Simulation summary

crystal  space group  system  method  density of electronic states g(E) within roughly 0.2 eV on either side of the Fermi level [states/eV per atom]
Y2Sb  -  (001) film, about 8 Å thick, with Sc for the outermost Y  r2SCAN  0.973
Ti4Co  No. 87  (100) surface, t_film = 7.0 Å  BLYP  1.290